SiO2 (space group P6222) (+1.6% (11-20) biaxial strain, out-of-plane dimension fixed) was studied in Tersoff (force field), where its E_strain equals 5.804 meV/atom and its mean biaxial stress (tension positive) equals 3.964 GPa.

Al4PAs2Sb (space group Pmm2) ([001] axis strained uniaxially by -0.5%) was studied in MACE-MPA-0 (machine-learned potential), where its E_strain equals 0.113 meV/atom and its uniaxial tensile stress (negative in compression) equals -0.300 GPa.

marcasite FeTe2 (space group Pnnm) (ε = +2% along [010], all other strain components zero) was studied in DFT (PBE), where its E_strain equals 5.616 meV/atom and its uniaxial tensile stress (negative in compression) equals 4.097 GPa.

SiGe (space group C2/m) (+1.5% equibiaxial strain in (100)) was studied in PET-OMat-S (machine-learned potential), where its E_strain equals 5.129 meV/atom and its mean biaxial stress (tension positive) equals 2.432 GPa.

A15 V3Si (space group Pm-3n) (-0.5% biaxial strain in the (111) plane) was studied in PET-MAD-S 1.6 (machine-learned potential), where its E_strain equals 0.666 meV/atom and its mean biaxial stress (tension positive) equals -1.621 GPa.

Within MACE-MPA-0 (machine-learned potential), Zr2TiSiO8 (space group Cmmm) ([100] axis strained uniaxially by -2%) is found to have an E_strain of 4.422 meV/atom and a uniaxial tensile stress (negative in compression) of -6.309 GPa.

Sn5Ge (space group Cm) (+3.6% equibiaxial strain in (010)) was studied in PET-MAD-S 1.6 (machine-learned potential), where its E_strain equals 16.76 meV/atom and its mean biaxial stress (tension positive) equals 2.209 GPa.

HCdOCl (space group P63mc) (+2.4% uniaxial strain along [11-20]) was studied in PET-OMat-S (machine-learned potential), where its E_strain equals 1.540 meV/atom and its uniaxial tensile stress (negative in compression) equals 1.216 GPa.

Within r²SCAN+D3(BJ), a sheet of SnSSe (+1.5% biaxial strain in its plane) is found to have an E_strain of 4.668 meV/atom and a mean in-plane 2D stress (positive = tensile) of 1.317 N/m.

Within PBE+D3(BJ), TiPt3S6Se2 (space group P3m1) (+2.4% (0001) biaxial strain, out-of-plane dimension fixed) is found to have an E_strain of 14.22 meV/atom and a mean biaxial stress (tension positive) of 5.049 GPa.

Al5P4As (space group I-4) (+2.4% uniaxial strain along [001], other dimensions held) was studied in PBE+D3(BJ), where its E_strain equals 4.615 meV/atom and its uniaxial tensile stress (negative in compression) equals 2.984 GPa.

Within SevenNet-0 (machine-learned potential), Zr2VRu3Si3 (space group Amm2) (+1% equibiaxial strain in (001)) is found to have an E_strain of 1.801 meV/atom and a mean biaxial stress (tension positive) of 1.864 GPa.

HfZrSi2O8 (space group I-4m2) (-1.2% uniaxial strain along [100]) was studied in DFT (PBEsol), where its E_strain equals 1.919 meV/atom and its uniaxial tensile stress (negative in compression) equals -4.784 GPa.

Within DFT (PBE), InGa4AlSb6 (space group Cm) (+1.5% equibiaxial strain in (001)) is found to have an E_strain of 3.294 meV/atom and a mean biaxial stress (tension positive) of 1.177 GPa.

Within MACE-MPA-0 (machine-learned potential), IrPtSi2 (space group P21/m) (+1% equibiaxial strain in (010)) is found to have an E_strain of 2.652 meV/atom and a mean biaxial stress (tension positive) of 2.835 GPa.

CdSnO3 (space group C2/m) (-2.4% equibiaxial strain in (100)) was studied in DFT (PBEsol), where its E_strain equals 8.453 meV/atom and its mean biaxial stress (tension positive) equals -4.024 GPa.

Within DFT (PBEsol), akimotoite (MgSiO3) (space group R-3) (-1.5% biaxial strain in the (0001) plane) is found to have an E_strain of 7.353 meV/atom and a mean biaxial stress (tension positive) of -8.630 GPa.

Hf2ZrTi3N6 (space group Cm) (+1% equibiaxial strain in (001)) was studied in MACE-MPA-0 (machine-learned potential), where its E_strain equals 3.007 meV/atom and its mean biaxial stress (tension positive) equals 4.416 GPa.

V2HfSi (space group Fm-3m) ([001] axis strained uniaxially by +3%) was studied in MACE-MPA-0 (machine-learned potential), where its E_strain equals 1.533 meV/atom and its uniaxial tensile stress (negative in compression) equals 0.990 GPa.

CdZn2O3 (space group P63mc) (+2.4% uniaxial strain along [0001], other dimensions held) was studied in DFT (PBEsol), where its E_strain equals 4.878 meV/atom and its uniaxial tensile stress (negative in compression) equals 5.005 GPa.

Within SevenNet-l3i5 (machine-learned potential), Ni4AuCuSn2 (space group Amm2) (ε = +1% along [100], all other strain components zero) is found to have an E_strain of 0.840 meV/atom and a uniaxial tensile stress (negative in compression) of 1.856 GPa.

Within DFT-LDA, Pb2ZrTiO6 (space group Pmm2) (+1.12% shear strain between [100] and [001]) is found to have an E_strain of -0.576 meV/atom and a shear stress of -0.385 GPa.

Within r2SCAN meta-GGA, TiSi3O8 (space group P-4m2) (+1% uniaxial strain along [001]) is found to have an E_strain of 0.419 meV/atom and a uniaxial tensile stress (negative in compression) of 0.730 GPa.

Ta2O5 (space group Cm) (-0.8% uniaxial strain along [001]) was studied in DFT (PBE), where its E_strain equals 0.802 meV/atom and its uniaxial tensile stress (negative in compression) equals -2.193 GPa.